First-principles data

Q: What does MACE-MPA-0+D3(BJ) (machine-learned potential) give for Sn4S5Se3 (Pm) (Pm order with 33% unlike pairs)?
A: The relative energy vs. the Pm ordering with 50% heteroatomic pairs is 8.780 meV per atom.

Task: estimate the PBE0 result for monoclinic Ga2InAs3 (Cm, No. 8) (remark: doubtful: it includes the strain energy of another functional's geometry).
Answer: relative energy vs. the Pm ordering with 50% heteroatomic pairs 7.347 meV per atom